Compound & Symmetry & System & Theory & DOS within ~0.4 eV of E$_F$ [states/eV per atom] \\
\hline
Ru$_6$YAs$_4$ & No. 187 & neutral Ru monovacancy (12-fold site), cell size N$_{atoms}$ = 33 & HSE06 & 0.377 \\
VTaSi & No. 62 & Al dopant on a Si site, substituted fraction x = 1/8 & PBEsol & 0.427 \\